With rev-vdW-DF2, we obtain for the saddle-point geometry for F migrating into the stepped Rh(211) surface (most weakly bound F adatom at a coverage of 5.6 atoms/nm² (4 per cell), the rest remaining adsorbed, between its most stable surface site and its most stable subsurface site within 2.15 Å of the surface) (remark: the saddle leads to a state with a displaced host atom) a max. host atom displacement (combined effect of all F in the cell) of 0.70 angstrom and a F-induced host strain energy (supercell total for all F atoms) of 2.54 eV.